Crystal, System, Theory, Remark, Mean initial-state O 1s binding-energy shift (relative to the same atoms without the defect) [eV]
non-crystalline In–Ga–Zn oxide with [In]:[Ga]:[Zn] = 3:1:2, "16 O atoms (those within 4 Å of the defect) at an O vacancy with one H 2.8 Å away (charge -1; as H on metal; the missing O was bonded to 2 In, 1 Ga and 1 Zn; the metals nearest to the vacant site are In at 1.5 Å, In at 2.1 Å, Zn at 2.2 Å, Ga at 2.2 Å and Ga at 3.4 Å)", DFT-r2SCAN, "not checked against measurements; a learned potential made the glass; metals trap two of the electrons, and in HSE06 such forms are almost never as stable as charge +1; without the cell's charged background, about 0.2 eV higher per unit of positive charge", 0.01
amorphous In-Ga oxide (In:Ga = 3:1), "18 O atoms (those within 4 Å of the defect) at an O vacancy holding two H (charge 0; as two H on metals; the missing O was bonded to 3 In and 1 Ga; nearest metals In at 2.1 Å, Ga at 2.2 Å, In at 2.3 Å, In at 2.4 Å and In at 3.3 Å)", DFT-r2SCAN, not checked against measurements; a learned potential made the glass, 0.06
amorphous oxide of In and Ga in the atomic ratio 1:1, "15 O atoms (those within 4 Å of the defect) at an O vacancy holding one H (charge -1; as H on metal; the missing O was bonded to 4 In; nearest metals In at 2.0 Å, In at 2.1 Å, In at 2.3 Å, In at 2.4 Å and In at 3.8 Å)", DFT-r2SCAN, "not checked against measurements; a learned potential made the glass; it may ionize in a larger cell; metals trap two of the electrons, and in HSE06 such forms are almost never as stable as charge +1; without the cell's charged background, about 0.2 eV higher per unit of positive charge", -0.08
amorphous In-Ga oxide (In:Ga = 2:1), "13 O atoms (those within 4 Å of the defect) at an O vacancy (charge 0; the missing O was bonded to 4 In; nearest metals In at 1.6 Å, In at 2.2 Å, In at 2.2 Å, In at 2.6 Å and In at 3.6 Å)", DFT-r2SCAN, not checked against measurements; a learned potential made the glass, 0.08
non-crystalline In–Ga–Zn oxide with [In]:[Ga]:[Zn] = 1:3:6, "18 non-hydroxyl O atoms (those within 4 Å of the defect) at an O vacancy holding two H (charge +2; as one H on metal and a hydroxyl; the missing O was bonded to 4 Zn; nearest metals Zn at 1.8 Å, Zn at 2.1 Å, Zn at 2.7 Å, Zn at 2.9 Å and Ga at 3.5 Å)", DFT-r2SCAN, "not checked against measurements; a learned potential made the glass; without the cell's charged background, about 0.2 eV higher per unit of positive charge", 0.23
non-crystalline In–Ga–Zn oxide with [In]:[Ga]:[Zn] = 3:1:1, "14 O atoms (those within 4 Å of the defect) at an O vacancy holding one H (charge +1; as H on metal; the missing O was bonded to 2 In and 2 Zn; nearest metals Zn at 1.7 Å, Zn at 1.8 Å, In at 2.5 Å, In at 2.7 Å and Zn at 3.6 Å)", DFT-r2SCAN, "not checked against measurements; a learned potential made the glass; without the cell's charged background, about 0.2 eV higher per unit of positive charge", 0.14
amorphous In-Zn oxide (In:Zn = 1:2), "14 O atoms (those within 4 Å of the defect) at an O vacancy holding one H (charge +1; as H on metal; the missing O was bonded to 3 In and 2 Zn; nearest metals Zn at 1.9 Å, In at 2.1 Å, In at 2.5 Å, In at 2.7 Å and Zn at 2.7 Å)", DFT-r2SCAN, "not checked against measurements; a learned potential made the glass; without the cell's charged background, about 0.2 eV higher per unit of positive charge", 0.06
amorphous oxide of In and Ga in the atomic ratio 1:2, "20 non-hydroxyl O atoms (those within 4 Å of the defect) at an O vacancy holding two H (charge +2; as one H on metal and a hydroxyl; the missing O was bonded to 2 Ga; nearest metals Ga at 1.8 Å, Ga at 2.0 Å, Ga at 2.7 Å, In at 3.3 Å and In at 3.5 Å)", DFT-r2SCAN, "not checked against measurements; a learned potential made the glass; without the cell's charged background, about 0.2 eV higher per unit of positive charge", 0.16
amorphous oxide of Ga and Zn in the atomic ratio 5:1, "13 non-hydroxyl O atoms (those within 4 Å of the defect) at interstitial H (charge +1; as a hydroxyl; nearest metals Ga at 2.5 Å, Ga at 2.5 Å, Ga at 2.8 Å, Zn at 3.1 Å and Zn at 3.3 Å)", DFT-r2SCAN, "not checked against measurements; a learned potential made the glass; without the cell's charged background, about 0.2 eV higher per unit of positive charge", 0.16
non-crystalline In–Ga–Zn oxide with [In]:[Ga]:[Zn] = 2:1:3, "13 O atoms (those within 4 Å of the defect) at an O vacancy holding one H (charge -1; as H on metal; the missing O was bonded to 1 Ga and 3 Zn; nearest metals Ga at 1.8 Å, Zn at 1.9 Å, Zn at 2.5 Å, Zn at 2.9 Å and Zn at 3.3 Å)", DFT-r2SCAN, "not checked against measurements; a learned potential made the glass; it may ionize in a larger cell; metals trap two of the electrons, and in HSE06 such forms are almost never as stable as charge +1; without the cell's charged background, about 0.2 eV higher per unit of positive charge", 0.02
amorphous oxide of In and Zn in the atomic ratio 5:1, "11 non-hydroxyl O atoms (those within 4 Å of the defect) at interstitial H (charge +1; as a hydroxyl; nearest metals Zn at 2.3 Å, Zn at 2.3 Å, In at 2.5 Å, In at 2.6 Å and In at 2.7 Å)", DFT-r2SCAN, "not checked against measurements; a learned potential made the glass; without the cell's charged background, about 0.2 eV higher per unit of positive charge", 0.12
amorphous In-Ga-Zn oxide (In:Ga:Zn = 2:1:1), "12 O atoms (those within 4 Å of the defect) at an O vacancy holding one H (charge +1; as H on metal; the missing O was bonded to 3 In and 1 Zn; nearest metals In at 2.0 Å, Zn at 2.0 Å, In at 2.3 Å, In at 2.4 Å and Ga at 3.2 Å)", DFT-r2SCAN, "not checked against measurements; a learned potential made the glass; without the cell's charged background, about 0.2 eV higher per unit of positive charge", 0.24
amorphous oxide of In and Zn in the atomic ratio 1:1, "10 O atoms (those within 4 Å of the defect) at an O vacancy holding one H (charge -1; as H on metal; the missing O was bonded to 1 In and 2 Zn; nearest metals Zn at 1.8 Å, In at 2.4 Å, Zn at 2.4 Å, In at 3.4 Å and Zn at 3.7 Å)", DFT-r2SCAN, "not checked against measurements; a learned potential made the glass; it may ionize in a larger cell; metals trap two of the electrons, and in HSE06 such forms are almost never as stable as charge +1; without the cell's charged background, about 0.2 eV higher per unit of positive charge", -0.03
non-crystalline In–Ga–Zn oxide with [In]:[Ga]:[Zn] = 5:1:3, "11 O atoms (those within 4 Å of the defect) at an O vacancy (charge +2; the missing O was bonded to 3 In and 1 Zn; nearest metals Zn at 2.1 Å, In at 2.5 Å, In at 2.6 Å, In at 2.8 Å and Zn at 3.1 Å)", DFT-r2SCAN, "not checked against measurements; a learned potential made the glass; includes a lasting rearrangement of the glass; without the cell's charged background, about 0.2 eV higher per unit of positive charge", -0.12
amorphous oxide of Ga and Zn in the atomic ratio 1:5, "10 non-hydroxyl O atoms (those within 4 Å of the defect) at interstitial H (charge -1; as a hydroxyl; nearest metals Zn at 2.2 Å, Zn at 2.3 Å, Zn at 2.3 Å, Zn at 2.4 Å and Zn at 2.5 Å)", DFT-r2SCAN, "not checked against measurements; a learned potential made the glass; it may ionize in a larger cell; metals trap two of the electrons, and in HSE06 such forms are almost never as stable as charge +1; without the cell's charged background, about 0.2 eV higher per unit of positive charge", 0.00
amorphous oxide of In and Zn in the atomic ratio 1:3, "14 O atoms (those within 4 Å of the defect) at an O vacancy holding one H (charge -1; as H on metal; the missing O was bonded to 1 In and 3 Zn; nearest metals In at 1.7 Å, Zn at 1.9 Å, Zn at 2.0 Å, Zn at 2.2 Å and Zn at 3.1 Å)", DFT-r2SCAN, "not checked against measurements; a learned potential made the glass; it may ionize in a larger cell; metals trap two of the electrons, and in HSE06 such forms are almost never as stable as charge +1; without the cell's charged background, about 0.2 eV higher per unit of positive charge", -0.09